crystal	space group	case	theory	remark	result
HfO2	Pbcn	-	OFR2	-	electron effective mass 0.99 m0
In3Ga2As3PSb	Cm	-	GGA-PBEsol	-	average volume per atom 26.6 Å3/atom
K2HfH6(10-10)	P-62m, No. 189	slab thickness = 10.9 Å	GGA-PBEsol	-	E_vac − E_CBM 0.66 eV
SrIrNiSb2(100)	P4/nmm, No. 129	slab thickness = 6.8 Å	HISS	-	calculated E_gap 0.00 eV
MgMnNi2N	P4/mmm	-	vdW-DF2	-	average volume per atom 12.1 Å3/atom
r-boron nitride	-	substitutional silicon on the nitrogen site, on 1 of 32 sublattice sites	r2SCAN+rVV10	doubtful	cell parameter along the c axis 10.85 Å; volume change per atom 11.94 %
orthorhombic cadmium diphosphide	-	substitutional nickel on the phosphorus site (site 2 of 2), on 1 of 16 sublattice sites	PBEsol+U	-	largest atomic spin magnetic moment 0.796 Bohr magnetons
Ti4C3Bi	R-3m, No. 166	-	GGA-PBEsol	-	average volume per atom 12.8 Å3/atom